Simulation summary

CdTeMoO6, sheet; PBE0@PBE; electron affinity (EA): 3.88 eV
InScS3, sheet; LDA (remark: doubtful); electron affinity (EA): 4.88 eV
MgPbO2, sheet, +3% biaxial strain in its plane; RPBE; electron affinity (EA): 2.09 eV
HfSSe, sheet; SCAN; electron affinity (EA): 5.04 eV
GeSe, sheet, +2% biaxial strain in its plane; PW91; electron affinity (EA): 3.60 eV
BiSbSe3, sheet, +1.2% biaxial strain in its plane; PBEsol; electron affinity (EA): 5.21 eV
MoSTe, sheet; HSE06@PBE (remark: doubtful); electron affinity (EA): 4.47 eV
HfSn3S8, sheet, -1% biaxial strain in its plane; PBEsol; electron affinity (EA): 5.79 eV
VW2S3Se3, sheet; r2SCAN (remark: doubtful); electron affinity (EA): 5.66 eV
Sb2Te3, sheet, +1.5% biaxial strain in its plane; PBEsol; electron affinity (EA): 4.51 eV
Y2Se3, sheet; MS2; electron affinity (EA): 4.56 eV
TiSSe, sheet; HSE06; electron affinity (EA): 5.43 eV
CuGaBr4, sheet, +2% biaxial strain in its plane; PBEsol; electron affinity (EA): 4.65 eV
WSSe, sheet, -1.5% biaxial strain in its plane; PBEsol (remark: doubtful); electron affinity (EA): 4.04 eV
ZrSnS4, sheet, +2.4% uniaxial strain in its plane, at right angles to a shortest lattice vector; HSE06@PBE; electron affinity (EA): 6.06 eV
ZrSSe, sheet; rSCAN (remark: doubtful); electron affinity (EA): 5.13 eV